1. glassy Ga2O3, Ga atom (neighbours O at 1.82, 1.84, 1.84 and 1.87 Å; nearest metal Ga at 3.06 Å; 4.54 Å from the defect) at an O vacancy (charge +1; the missing O was bonded to 3 Ga; nearest metals Ga at 1.7 Å, Ga at 2.5 Å, Ga at 2.6 Å, Ga at 3.6 Å and Ga at 3.6 Å): LAK on r²SCAN geometries (remark: not checked against measurements; a learned potential made the glass; the isotropic part lacks core polarization; this form is never the stable one in HSE06) ⁶⁹Ga isotropic hyperfine coupling constant 46.2 MHz, ⁶⁹Ga hyperfine tensor principal component with the smallest absolute value 44.0 MHz, ⁶⁹Ga hyperfine principal value (intermediate in magnitude) 44.4 MHz, ⁶⁹Ga hyperfine tensor eigenvalue of greatest magnitude 50.3 MHz